Simulation summary

| Compound | Symmetry | Case | Functional | Remark | Result |
|---|---|---|---|---|---|
| LiPrZn2Al2 | Cmmm | - | r2SCAN | - | shear modulus 47 GPa; Young's modulus (Y) 115 GPa |
| ZrMoC2 | R-3m, rhombohedral | - | r2SCAN | - | formation energy -0.49 eV/atom |
| Ni3CuSi4(11-1) slab | Pm, monoclinic | NM calculation | r2SCAN | - | surface energy γ 1.41 J m-2 |
| YSeF | P4/nmm, tetragonal | temperature: 300 | Boltzmann equation in PET-MAD, on a structure that the potential relaxed and DFT didn't | - | average κL at 300 K (MLIP, BTE) 3.77 W m⁻¹ K⁻¹; BTE-calculated κ_latt in the direction of easiest heat flow at 300 K (ML interatomic potential) 4.36 W m⁻¹ K⁻¹; smallest principal value of the MLIP-based BTE lattice thermal conductivity tensor at 300 K 2.59 W m⁻¹ K⁻¹; MLIP-based Boltzmann-transport lattice thermal conductivity anisotropy (highest/lowest direction) at 300 K 1.68; average lattice thermal conductivity without isotope scattering at 300 K from the Boltzmann transport equation with a machine-learned interatomic potential 3.82 W m⁻¹ K⁻¹; average phonon linewidth as a percentage of frequency at 300 K from a BTE calculation with a machine learning potential (MLP) 3.28 % |
| WO3 | Pm-3m, cubic | - | r2SCAN+U | - | shear modulus 138 GPa; Young's modulus (Y) 352 GPa |
| Nb3SI7 | C2/m, monoclinic | - | a symmetry test for polarity (on r2SCAN+D4's structure) | - | intrinsic coercive field 0 MV/cm |
| NaZnAs | P4/nmm, tetragonal | - | HSE06 | - | volume per atom 20.5 Å3/atom |
| CsTlBa2V2O8 | P21 | (110) surface | r2SCAN | - | surface energy γ 0.38 J m-2 |
| HgCdS2 | P-4m2, tetragonal | temperature: 300, mass of: Hg, mass: 112.4 | Boltzmann equation in r2SCAN+rVV10, with Hg's mass set to 112.4 | - | orientation-averaged phonon thermal conductivity at 300 K from the Boltzmann transport equation using r²SCAN and a modified mass for one element 1.18 W m⁻¹ K⁻¹; maximum directional κL at 300 K from the r2SCAN phonon Boltzmann transport equation with one element's mass modified 1.24 W m⁻¹ K⁻¹; lattice thermal conductivity along the least conductive direction at 300 K (BTE, r2SCAN, one element's atomic mass modified) 1.05 W m⁻¹ K⁻¹; lattice thermal conductivity anisotropy κ_max/κ_min at 300 K with one element's mass changed (BTE, r2SCAN) 1.18; κ_lat (avg., isotopically pure, 300 K, r2SCAN-BTE, mass of one element modified) 1.18 W m⁻¹ K⁻¹; r²SCAN BTE mode-averaged phonon linewidth normalized by frequency at 300 K with mass substitution on one element 5.90 % |
| BaW6Br11Cl3 | R3, rhombohedral | - | r2SCAN | - | formation energy -0.95 eV/atom |
| Co5Be3GeSi | P4/nmm, tetragonal | - | r2SCAN | the magnetic order is undecided | net magnetic moment μ 0.01 μB/atom |
| Ir2OsTe6 | Pnma | - | r2SCAN | - | K0 106 GPa |